First-principles data

| formula | space group | system | method | remark | principal ¹⁷O hyperfine value (smallest in size) [MHz] | principal ¹⁷O hyperfine value (middle in size) [MHz] | principal ¹⁷O hyperfine value (largest in size) [MHz] | core-polarization part of the isotropic ¹⁷O hyperfine coupling [MHz] |
|---|---|---|---|---|---|---|---|---|
| beta-gallium(III) oxide | C2/m, No. 12 | Li–Al complex (LiGa–AlGa), charge -1, spin 1/2, on the Ga site with 4 O at a mean 1.84 Å and the Ga site with 6 O at a mean 2.00 Å, about C1 symmetry, nucleus: O with 2 Ga at 2.01 Å and 1 Li at 2.05 Å, with the most spin | HSE06 | - | 85.3 | 87.8 | -316 | 115 |
| monoclinic HfO2 | P21/c | Ta on Hf's site next to Y on Hf's site, charge -1, spin 1/2, about C1 symmetry, nucleus: O with 3 Hf at 2.11 to 2.28 Å and 1 Ta at 2.21 Å, 2.21 Å from the atom with the most spin | HSE06 | - | 3.34 | 5.27 | -7.45 | 1.58 |
| α-Al2O3 | R-3c | Y on Al's site next to interstitial O, charge -1, spin 1/2, about C1 symmetry, nucleus: O with 3 Al at 1.84 to 2.00 Å and 1 O at 1.86 Å, with the most spin | HSE06 | this charge is never the stable one | 26.8 | 27.4 | -244 | 76.9 |
| HfZrO4 | Pc | Sb on Hf's site, polar orthorhombic phase, Hf and Zr in alternate (001) planes, charge 0, spin 1/2, about C1 symmetry, nucleus: O with 1 Hf at 2.06 Å and 2 Zr at 2.06 to 2.18 Å, 2.59 Å from the atom with the most spin | HSE06 | this charge is never the stable one | -27.2 | -27.2 | -43.4 | 3.74 |
| monoclinic ZrO2 | P21/c | C on O's site next to Ti on Zr's site, charge +1, spin 1/2, on the O site with 3 Zr at a mean 2.09 Å, about C1 symmetry, nucleus: O with 3 Zr at 2.04 to 2.15 Å, 2.85 Å from the atom with the most spin | HSE06 | this charge is never the stable one | -9.85 | -9.97 | -23.0 | 3.33 |